[PBEsol on HSE06 geometries] monoclinic hafnium oxide (P2₁/c, No. 14), Y–Zr defect pair (Y_Hf–Zr_Hf), charge 0, spin 1/2, about C1 symmetry, nucleus: Zr with 7 O at 1.99 to 2.26 Å, part of the defect, 3.72 Å from the atom with the most spin (remark: the sign means little, as η is near 1): ⁹¹Zr quadrupole coupling constant CQ = -28.1 MHz